Calculated properties

Task: estimate the r²SCAN+U result for the cesium manganese fluoride Cs4Mn3F12 (I4/mmm, tetragonal).
Answer: calculated band gap 1.38 eV

Task: estimate the r²SCAN+U result for Sr3Ca2Fe3O12 (P1).
Answer: calculated band gap 0.00 eV

Q: What does PBE give for Fe2NiGa (P4/nmm)?
A: The calculated band gap is 0.00 eV.

Task: estimate the r²SCAN+rVV10 result for the cadmium thallium arsenide CdTlAs (P4/nmm, tetragonal).
Answer: calculated band gap 0.00 eV

Q: What does HSE06 give for the sodium nickel fluoride NaNiF4 (Cmc2_1, orthorhombic)?
A: The calculated band gap is 1.91 eV.

Q: What does r²SCAN give for Bi2Si2O7 (P-1, triclinic) (nonmagnetic calculation)?
A: The calculated band gap is 4.09 eV.

Task: estimate the r²SCAN result for Ni4GeAs3 (P63/mmc).
Answer: calculated band gap 0.00 eV

Task: estimate the r²SCAN result for Sc3Ni2CuGa3 intermetallic (P-62m, hexagonal) (nonmagnetic calculation).
Answer: calculated band gap 0.00 eV

Task: estimate the HSE06 result for the magnesium nickel hydride Mg2NiH4 (Imm2, orthorhombic).
Answer: calculated band gap 0.95 eV
Measurements on Mg2NiH4 (low-temperature monoclinic, C2/c) find a band gap of 1.68 eV (powder, resistivity and reflection).

Task: estimate the r²SCAN result for the uranium neptunium oxide UNpO6 (Fm-3m, cubic).
Answer: calculated band gap 1.75 eV

Task: estimate the HSE06 result for the thallium niobium oxide TlNbO3 (Fd-3m, cubic).
Answer: calculated band gap 1.07 eV

Task: estimate the GW (G0W0 from r²SCAN) result for the lithium strontium chloride LiSrCl3 (P6_3/m, hexagonal).
Answer: calculated band gap 8.44 eV

Task: estimate the PBE result for the zirconium fluoride ZrF4 (Im-3m, cubic).
Answer: calculated band gap 5.19 eV

Q: What does HSE06 give for the thallium barium selenide Tl2Ba2Se3 (R-3m, rhombohedral)?
A: The calculated band gap is 2.27 eV.

Task: estimate the an optimally tuned hybrid with spin-orbit coupling result for LiInS2 (Pm).
Answer: calculated band gap 3.23 eV
As measured, LiInS2 (Pna21) has a band gap of 3.57 eV (298 K).

Q: What does HSE06 give for Li2ZnSiS4 (I-4, tetragonal)?
A: The calculated band gap is 4.45 eV.
In the lab, Li2ZnSiS4 (orthorhombic) shows a band gap of 3.9 eV.

Q: What does HSE06 give for the rubidium sodium mercury chloride RbNaHgCl4 (P2_1, monoclinic)?
A: The calculated band gap is 3.79 eV.

Task: estimate the HSEsol result for the barium gold arsenide BaAuAs (P6_3/mmc, hexagonal).
Answer: calculated band gap 0.00 eV

Q: What does HSE06 give for Y2Bi2Te5Se (R-3m)?
A: The calculated band gap is 0.75 eV.

Q: What does evGW0 give for BeP2O6 (P43212)?
A: The calculated band gap is 10.27 eV.

Task: estimate the r²SCAN+rVV10 result for NaLuSi2O4(OH)4 (I-4, tetragonal).
Answer: calculated band gap 6.15 eV

Q: What does r²SCAN give for gunningite (ZnSO4·H2O)?
A: The calculated band gap is 5.25 eV.

Task: estimate the r²SCAN+D4 result for Se3Br2 (C2/m, monoclinic).
Answer: calculated band gap 1.57 eV

Task: estimate the r²SCAN result for KAgBeF5 (C2/c).
Answer: calculated band gap 1.10 eV

Task: estimate the HSE06 result for the lithium strontium sulfide Li2SrS2 (P-3m1, trigonal).
Answer: calculated band gap 4.21 eV

Q: What does r²SCAN give for Li8CoO6 (P63cm)?
A: The calculated band gap is 1.22 eV.

Task: estimate the r²SCAN result for the potassium chromium sulfide KCr3S5 (C2/m, monoclinic).
Answer: calculated band gap 0.44 eV

Task: estimate the HSE06 result for LiLaBi2 intermetallic (P4/nmm, tetragonal).
Answer: calculated band gap 0.00 eV

Task: estimate the HSE06 result for the manganese hafnium oxide MnHfO3 (Pnma, orthorhombic).
Answer: calculated band gap 4.86 eV

Task: estimate the r²SCAN result for the strontium ruthenium hydride SrRuH8 (I4mm, tetragonal) (nonmagnetic calculation).
Answer: calculated band gap 3.64 eV

Task: estimate the r²SCAN+rVV10 result for TlSiI3 (Pna2_1, orthorhombic).
Answer: calculated band gap 1.29 eV

Task: estimate the HSE06 result for Te2Br (I4/mmm, tetragonal).
Answer: calculated band gap 0.00 eV
Measurements on Te2Br (phase not stated) find an optical gap of 0.6 eV (powder, diffuse reflectance).